Calculated properties

harmonic transition-state theory on r2SCAN+rVV10//rev-vdW-DF2 gives the loss of one H atom from adsorbed CH3CH2CH2 to the Ir(211) surface, leaving CH3CHCH2* and H* (remark: the same calculation in rev-vdW-DF2 missed its lab check on barriers) a log10 of the forward rate constant in s⁻¹ (200 °C) of 11.9, a log10 of the forward rate constant in s⁻¹ (300 °C) of 12.1, a log10 of the forward rate constant in s⁻¹ (400 °C) of 12.2 and a log10 of the backward rate constant in s⁻¹ (300 °C, per site at unit coverages) of 4.3.
harmonic transition-state theory on r2SCAN+rVV10//rev-vdW-DF2 gives the reaction Al(CH3CH(CH2)CH3)2Cl* → Al(CH3CH(CH2)CH3)2* + Cl* on Al-terminated RuAl(100) (remark: the same calculation in rev-vdW-DF2 missed its lab check on barriers) a log10 of the forward rate constant in s⁻¹ (200 °C) of 6.7, a log10 of the forward rate constant in s⁻¹ (300 °C) of 7.8, a log10 of the forward rate constant in s⁻¹ (400 °C) of 8.6, a log10 of the backward rate constant in s⁻¹ (300 °C, per site at unit coverages) of 12.2 and a log10 of the reaction probability per collision from the gas (300 °C) of 0.0.
harmonic transition-state theory on rev-vdW-DF2 gives surface decomposition of TiCl4* to TiCl3* + Cl* on the Si termination of TiSi2(111) in the C54 phase (remark: this method missed its lab check on barriers) a log10 of the forward rate constant in s⁻¹ (200 °C) of 10.0, a log10 of the forward rate constant in s⁻¹ (300 °C) of 10.5, a log10 of the forward rate constant in s⁻¹ (400 °C) of 10.8, a log10 of the backward rate constant in s⁻¹ (300 °C, per site at unit coverages) of 9.2 and a log10 of the reaction probability per collision from the gas (300 °C) of -0.1.
harmonic transition-state theory on r2SCAN+rVV10//rev-vdW-DF2 gives CHNCH* → HCN* + CH* on Si-terminated CoSi2(111) (remark: the same calculation in rev-vdW-DF2 missed its lab check on barriers) a log10 of the forward rate constant in s⁻¹ (200 °C) of 2.0, a log10 of the forward rate constant in s⁻¹ (300 °C) of 3.9, a log10 of the forward rate constant in s⁻¹ (400 °C) of 5.2 and a log10 of the backward rate constant in s⁻¹ (300 °C, per site at unit coverages) of 5.2.
harmonic transition-state theory on r2SCAN+rVV10//rev-vdW-DF2 predicts that the loss of one F atom from adsorbed PF2 to the Rh(111) surface, leaving PF* and F* (remark: the same calculation in rev-vdW-DF2 missed its lab check on barriers; the slab's lower magnetic state isn't used) has a log10 of the forward rate constant in s⁻¹ (200 °C) of 4.0, a log10 of the forward rate constant in s⁻¹ (300 °C) of 5.6, a log10 of the forward rate constant in s⁻¹ (400 °C) of 6.7 and a log10 of the backward rate constant in s⁻¹ (300 °C, per site at unit coverages) of 7.3.
harmonic transition-state theory on r2SCAN+rVV10//rev-vdW-DF2 gives CH2OH* → CHOH* + H* on Ru/Si-terminated RuSi(110) with the CsCl structure (remark: the same calculation in rev-vdW-DF2 missed its lab check on barriers) a log10 of the forward rate constant in s⁻¹ (200 °C) of 6.6, a log10 of the forward rate constant in s⁻¹ (300 °C) of 7.7, a log10 of the forward rate constant in s⁻¹ (400 °C) of 8.6 and a log10 of the backward rate constant in s⁻¹ (300 °C, per site at unit coverages) of 7.1.
harmonic transition-state theory on optB88-vdW//rev-vdW-DF2 predicts that the reaction cyclo[CH(SiH)CHCHCHCH]* → cyclo[CH(Si)CHCHCHCH]* + H* on Si-terminated TiSi(210) (axes b < c < a) (remark: the same calculation in rev-vdW-DF2 missed its lab check on barriers) has a log10 of the forward rate constant in s⁻¹ (200 °C) of 6.4, a log10 of the forward rate constant in s⁻¹ (300 °C) of 7.6, a log10 of the forward rate constant in s⁻¹ (400 °C) of 8.5 and a log10 of the backward rate constant in s⁻¹ (300 °C, per site at unit coverages) of 10.2.
harmonic transition-state theory on rev-vdW-DF2 gives the MoSi2(112) surface reaction MoF6* → MoF5* + F* (tetragonal structure, Si-terminated slab, 9.7 at./nm² of preadsorbed F) (cell cross-section 1.24 nm^2) (remark: this method missed its lab check on clean surfaces' barriers; the surface itself rearranges; the layer rearranges into a higher form than its reference, and a lower one may exist; an adsorbed state may be short-lived; the barrier may be too high, as the path starts above the reactants' lowest state; may include a further rebuilding of the surface) a log10 of the forward rate constant in s⁻¹ (200 °C) of 9.1, a log10 of the forward rate constant in s⁻¹ (300 °C) of 9.7 and a log10 of the forward rate constant in s⁻¹ (400 °C) of 10.2.
harmonic transition-state theory on RPBE//rev-vdW-DF2 predicts that the surface reaction (CH3)3CNH2(ads) + O(ads) → CH3C(CH2)(CH3)NH2(ads) + OH(ads) on W(110) has a log10 of the forward rate constant in s⁻¹ (200 °C, per site at unit coverages) of -4.7, a log10 of the forward rate constant in s⁻¹ (300 °C, per site at unit coverages) of -1.8, a log10 of the forward rate constant in s⁻¹ (400 °C, per site at unit coverages) of 0.3 and a log10 of the backward rate constant in s⁻¹ (300 °C, per site at unit coverages) of 6.9.
harmonic transition-state theory on RPBE//rev-vdW-DF2 predicts that the reaction SiHI3* → SiI3* + H* on Si-terminated Mo3Si(110) (remark: it probably has a faster way to split; only an estimate, as no saddle converged) has a log10 of the forward rate constant in s⁻¹ (200 °C) of 3.4, a log10 of the forward rate constant in s⁻¹ (300 °C) of 5.1, a log10 of the forward rate constant in s⁻¹ (400 °C) of 6.3, a log10 of the backward rate constant in s⁻¹ (300 °C, per site at unit coverages) of 2.5 and a log10 of the reaction probability per collision from the gas (300 °C) of -6.4.
harmonic transition-state theory on rev-vdW-DF2 gives the reaction Ru(cymene)(chd)* + O* → Ru(cyclo[C(C(CH3)2)CHCHC(CH3)CHCH])(chd)* + OH* on Ru(10-11) (chd: 1,3-cyclohexadiene, cymene: p-cymene) (remark: this method missed its lab check on barriers) a log10 of the forward rate constant in s⁻¹ (200 °C, per site at unit coverages) of -1.4, a log10 of the forward rate constant in s⁻¹ (300 °C, per site at unit coverages) of 1.1, a log10 of the forward rate constant in s⁻¹ (400 °C, per site at unit coverages) of 2.8 and a log10 of the backward rate constant in s⁻¹ (300 °C, per site at unit coverages) of -20.9.
harmonic transition-state theory on rev-vdW-DF2 gives CHNH2* → NH2* + CH* on Si-terminated NiSi2(111) (remark: this method missed its lab check on barriers) a log10 of the forward rate constant in s⁻¹ (200 °C) of 1.3, a log10 of the forward rate constant in s⁻¹ (300 °C) of 3.2, a log10 of the forward rate constant in s⁻¹ (400 °C) of 4.6 and a log10 of the backward rate constant in s⁻¹ (300 °C, per site at unit coverages) of -0.9.
harmonic transition-state theory on optB88-vdW//rev-vdW-DF2 predicts that CH3C(CH3)NCCH(ads) → CH3C(CH2)NCCH(ads) + H(ads) on CoSi(100) with mixed Co/Si termination (remark: the same calculation in rev-vdW-DF2 missed its lab check on barriers) has a log10 of the forward rate constant in s⁻¹ (200 °C) of 7.1, a log10 of the forward rate constant in s⁻¹ (300 °C) of 8.0, a log10 of the forward rate constant in s⁻¹ (400 °C) of 8.6, a log10 of the backward rate constant in s⁻¹ (300 °C, per site at unit coverages) of 7.2 and a log10 of the reaction probability per collision from the gas (300 °C) of 0.0.
harmonic transition-state theory on optB88-vdW//rev-vdW-DF2 gives the reaction CH3CHCH* → CH3CCH* + H* on Si-terminated TaSi2(10-12) (remark: the same calculation in rev-vdW-DF2 missed its lab check on barriers) a log10 of the forward rate constant in s⁻¹ (200 °C) of 5.9, a log10 of the forward rate constant in s⁻¹ (300 °C) of 7.0, a log10 of the forward rate constant in s⁻¹ (400 °C) of 7.8 and a log10 of the backward rate constant in s⁻¹ (300 °C, per site at unit coverages) of 6.3.
harmonic transition-state theory on r2SCAN+rVV10//rev-vdW-DF2 gives the elementary step SiI2CH2CHCH2* → CH2CHCH2* + SiI2* on Si-terminated PtSi(011) (b < a < c setting) (remark: the same calculation in rev-vdW-DF2 missed its lab check on barriers; a lower path, on which other bonds change too, may exist) a log10 of the forward rate constant in s⁻¹ (200 °C) of -1.8, a log10 of the forward rate constant in s⁻¹ (300 °C) of 1.1, a log10 of the forward rate constant in s⁻¹ (400 °C) of 3.1 and a log10 of the backward rate constant in s⁻¹ (300 °C, per site at unit coverages) of 4.5.
harmonic transition-state theory on optB88-vdW//rev-vdW-DF2 gives acac_ad + HCOOH_ad → Hacac_ad + HCOO_ad on the (111) surface of Mo (Hacac: acetylacetone (enol), acac: acetylacetonate) (remark: the same calculation in rev-vdW-DF2 missed its lab check on barriers) a log10 of the forward rate constant in s⁻¹ (200 °C, per site at unit coverages) of 5.3, a log10 of the forward rate constant in s⁻¹ (300 °C, per site at unit coverages) of 6.6, a log10 of the forward rate constant in s⁻¹ (400 °C, per site at unit coverages) of 7.4 and a log10 of the backward rate constant in s⁻¹ (300 °C, per site at unit coverages) of 6.9.
harmonic transition-state theory on optB88-vdW//rev-vdW-DF2 gives the Al(CH3)3* + TiCl4* ⟶ Al(CH3)3Cl* + TiCl3* step at the Al-terminated γ-TiAl (110) slab (remark: the same calculation in rev-vdW-DF2 missed its lab check on barriers; only an estimate, as no saddle converged; further bonds break past the saddle) a log10 of the forward rate constant in s⁻¹ (200 °C, per site at unit coverages) of -2.5, a log10 of the forward rate constant in s⁻¹ (300 °C, per site at unit coverages) of 0.0, a log10 of the forward rate constant in s⁻¹ (400 °C, per site at unit coverages) of 1.7 and a log10 of the backward rate constant in s⁻¹ (300 °C, per site at unit coverages) of 3.9.
harmonic transition-state theory on rev-vdW-DF2 gives the splitting of surface-bound SiI3N(C(CH3)(NCH3))(CH3) into surface-bound SiI2N(C(CH3)(NCH3))(CH3) and one iodine adatom on the Ni-terminated (100) face of δ-phase Ni2Si (unit cell with b < a < c) (remark: this method missed its lab check on barriers; a lower, chelated state may have been missed) a log10 of the forward rate constant in s⁻¹ (200 °C) of 11.0, a log10 of the forward rate constant in s⁻¹ (300 °C) of 11.3 and a log10 of the forward rate constant in s⁻¹ (400 °C) of 11.5.
harmonic transition-state theory on r2SCAN+rVV10//rev-vdW-DF2 gives the reaction Zr(CH3NCH2)(N(CH3)2)* → Zr(N(CH3)2)* + CH3NCH2* on Si-terminated ZrSi2(021) (axes c < a < b) (remark: the same calculation in rev-vdW-DF2 missed its lab check on barriers; the saddle has no imaginary mode on a rigid slab) a log10 of the forward rate constant in s⁻¹ (200 °C) of 0.1, a log10 of the forward rate constant in s⁻¹ (300 °C) of 2.4, a log10 of the forward rate constant in s⁻¹ (400 °C) of 4.0 and a log10 of the backward rate constant in s⁻¹ (300 °C, per site at unit coverages) of 3.2.
harmonic transition-state theory on RPBE//rev-vdW-DF2 gives the reaction CNH* → NH* + C* on Sc/Si-terminated ScSi(010) (axes c < a < b) (remark: the program warned about an electronic state) a log10 of the forward rate constant in s⁻¹ (200 °C) of 1.3, a log10 of the forward rate constant in s⁻¹ (300 °C) of 3.4, a log10 of the forward rate constant in s⁻¹ (400 °C) of 4.9 and a log10 of the backward rate constant in s⁻¹ (300 °C, per site at unit coverages) of 8.5.
harmonic transition-state theory on rev-vdW-DF2 gives splitting of chemisorbed CH3C(CH2)N into adsorbed CH3C(CH)N and a hydrogen adatom on Al-terminated Al3Ta(110) (remark: this method missed its lab check on barriers) a log10 of the forward rate constant in s⁻¹ (200 °C) of 0.1, a log10 of the forward rate constant in s⁻¹ (300 °C) of 2.3, a log10 of the forward rate constant in s⁻¹ (400 °C) of 3.9 and a log10 of the backward rate constant in s⁻¹ (300 °C, per site at unit coverages) of 4.3.
harmonic transition-state theory on optB88-vdW//rev-vdW-DF2 gives splitting of chemisorbed SiH2Br into adsorbed SiHBr and a hydrogen adatom on Si-terminated NbSi2(10-12) (remark: the same calculation in rev-vdW-DF2 missed its lab check on barriers; further bonds break past the saddle) a log10 of the forward rate constant in s⁻¹ (200 °C) of 13.0, a log10 of the forward rate constant in s⁻¹ (300 °C) of 13.1, a log10 of the forward rate constant in s⁻¹ (400 °C) of 13.1 and a log10 of the backward rate constant in s⁻¹ (300 °C, per site at unit coverages) of 9.5.
harmonic transition-state theory on RPBE//rev-vdW-DF2 gives splitting of chemisorbed CHNH into adsorbed HCN and a hydrogen adatom on Si-terminated Mo5Si3(110) a log10 of the forward rate constant in s⁻¹ (200 °C) of 1.2, a log10 of the forward rate constant in s⁻¹ (300 °C) of 3.4, a log10 of the forward rate constant in s⁻¹ (400 °C) of 4.9 and a log10 of the backward rate constant in s⁻¹ (300 °C, per site at unit coverages) of 3.3.
harmonic transition-state theory on optB88-vdW//rev-vdW-DF2 predicts that NHNH* → NHN* + H* on the Mo/N-terminated β-Mo2N(001) surface (remark: the same calculation in rev-vdW-DF2 missed its lab check on barriers) has a log10 of the forward rate constant in s⁻¹ (200 °C) of 3.0, a log10 of the forward rate constant in s⁻¹ (300 °C) of 4.8, a log10 of the forward rate constant in s⁻¹ (400 °C) of 6.1, a log10 of the backward rate constant in s⁻¹ (300 °C, per site at unit coverages) of 2.7 and a log10 of the reaction probability per collision from the gas (300 °C) of 0.0.